When Cd₂RbKSb₂Cl₁₂ in C2 (on the lattice of KRbCd2Ir2Cl12) is calculated with r2SCAN, the mean distance to the nearest neighbour is 2.639 Å and the mean distance from the Sb site to its 6 nearest neighbours is 2.647 Å.
When AlInAsSb in Pmc2₁ (on the lattice of InAlPSb) is calculated with r2SCAN, the mean distance to the nearest neighbour is 2.536 Å and the mean distance from the As site to its 4 nearest neighbours is 2.534 Å.
When TiW2CrN4 in P3m1 (-3.6% biaxial strain in the (0001) plane, other dimensions held) is calculated with r2SCAN, the mean distance to the nearest neighbour is 2.079 Å, the shortest distance from Cr to its first shell of neighbours is 1.986 Å and the longest distance from Cr to its first shell of neighbours is 2.061 Å.
When FePtB2 in Amm2 (on the lattice of FeCoB2) is calculated with PBEsol, the mean distance to the nearest neighbour is 1.912 Å and the mean distance from the Pt site to its 7 nearest neighbours is 2.132 Å.
When Y₆SiGe₅ in C2 (on the lattice of Zr6SiGe5) is calculated with r2SCAN, the mean distance to the nearest neighbour is 2.643 Å and the mean distance from the Y site to its 7 nearest neighbours is 2.833 Å.
We ran HSE06 on BaCu2O2 in I41/amd (+3% uniaxial strain along [001], other dimensions held) and found that its mean distance to the nearest neighbour is 2.026 Å, its shortest distance from Cu to its first shell of neighbours is 1.852 Å and its longest distance from Cu to its first shell of neighbours is 1.852 Å.
When AuCu₃InDy in Cm (on the lattice of DyAgCu3Au) is calculated with PBEsol, the mean distance to the nearest neighbour is 2.676 Å and the mean distance from the In site to its 16 nearest neighbours is 3.026 Å.
When ScMnRuGe2 in I-4m2 (on the lattice of YMnRuGe2) is calculated with PBEsol, the mean distance to the nearest neighbour is 2.567 Å and the mean distance from the Sc site to its 16 nearest neighbours is 3.195 Å.
When PtFe₃O in Pm3̄m (spins 120° order) is calculated with PBEsol, the mean distance to the nearest neighbour is 2.070 Å.
We ran r2SCAN on Ru₂La₃Ge₃ in C2/m (+2% biaxial strain in the (010) plane, other dimensions held) and found that its mean distance to the nearest neighbour is 2.730 Å, its shortest distance from Ge to its first shell of neighbours is 2.404 Å and its longest distance from Ge to its first shell of neighbours is 3.833 Å.
When NiCo₄RuTi₄ in P4/mmm (+1.5% biaxial strain in the (001) plane, other dimensions held) is calculated with r2SCAN, the mean distance to the nearest neighbour is 2.531 Å, the shortest distance from Ru to its first shell of neighbours is 2.662 Å and the longest distance from Ru to its first shell of neighbours is 3.060 Å.
When TiGeO4 in Cmmm (on the lattice of ZrGeO4) is calculated with PBEsol, the mean distance to the nearest neighbour is 1.984 Å and the mean distance from the Ti site to its 6 nearest neighbours is 2.020 Å.
When molybdenum(IV) sulfide in P6̄m2 (+3% biaxial strain in the (0001) plane, other dimensions held) is calculated with HSE06+D3, the mean distance to the nearest neighbour is 2.404 Å, the shortest distance from Mo to its first shell of neighbours is 2.404 Å and the longest distance from Mo to its first shell of neighbours is 2.405 Å.
When hafnium monoxide in P6̄2m (-3% uniaxial strain along [11-20], other dimensions held) is calculated with r2SCAN, the mean distance to the nearest neighbour is 2.137 Å, the shortest distance from O to its first shell of neighbours is 2.092 Å and the longest distance from O to its first shell of neighbours is 2.229 Å.
When Sn₃GaIn₂Ag₂ in C222 (+2% biaxial strain in the (100) plane, other dimensions held) is calculated with r2SCAN (remark: doubtful: the k-mesh, or the interpolation on it, may be too coarse), the mean distance to the nearest neighbour is 3.089 Å, the shortest distance from Ga to its first shell of neighbours is 3.088 Å and the longest distance from Ga to its first shell of neighbours is 3.446 Å.
When AuKPSe₃ in C2/m (+2.4% uniaxial strain along [100], other dimensions held) is calculated with HSE06, the mean distance to the nearest neighbour is 2.438 Å, the shortest distance from Se to its first shell of neighbours is 2.134 Å and the longest distance from Se to its first shell of neighbours is 2.418 Å.
We ran r2SCAN on Ni3Mg in I4/mmm (on the lattice of Pd3Mg) and found that its mean distance to the nearest neighbour is 2.775 Å and its mean distance from the Ni site to its 12 nearest neighbours is 2.785 Å.
We ran r2SCAN on δ-tungsten mononitride in P6̄m2 (+4.5% uniaxial strain along [0001], other dimensions held) and found that its mean distance to the nearest neighbour is 2.234 Å, its shortest distance from W to its first shell of neighbours is 2.234 Å and its longest distance from W to its first shell of neighbours is 2.234 Å.
When calcium scandate in Pnma (+1.8% shear strain between [100] and [010]) is calculated with r2SCAN, the mean distance to the nearest neighbour is 2.140 Å, the shortest distance from Sc to its first shell of neighbours is 2.061 Å and the longest distance from Sc to its first shell of neighbours is 2.184 Å.
When MnLiTl₂H₆ in P3̄m1 (on the lattice of Cs2LiMnH6) is calculated with PBEsol, the mean distance to the nearest neighbour is 1.900 Å and the mean distance from the Tl site to its 18 nearest neighbours is 3.362 Å.
When Rh₈HfCd₃ in P3m1 (on the lattice of Mg3HfRh8) is calculated with r2SCAN, the mean distance to the nearest neighbour is 2.662 Å and the mean distance from the Cd site to its 16 nearest neighbours is 3.032 Å.
When UO2Br in Cmcm (+2.4% uniaxial strain along [100], other dimensions held) is calculated with rVV10, the mean distance to the nearest neighbour is 2.360 Å, the shortest distance from Br to its first shell of neighbours is 2.983 Å and the longest distance from Br to its first shell of neighbours is 3.059 Å.
When CoNi3GeSi3 in Pm (on the lattice of CoPt3GeSi3) is calculated with r2SCAN, the mean distance to the nearest neighbour is 2.368 Å and the mean distance from the Ni site to its 10 nearest neighbours is 2.649 Å.
When hexagonal diamond Si in P63/mmc (+2.25% shear strain between [11-20] and [0001]) is calculated with HSE06, the mean distance to the nearest neighbour is 2.345 Å, the shortest distance from Si to its first shell of neighbours is 2.345 Å and the longest distance from Si to its first shell of neighbours is 2.369 Å.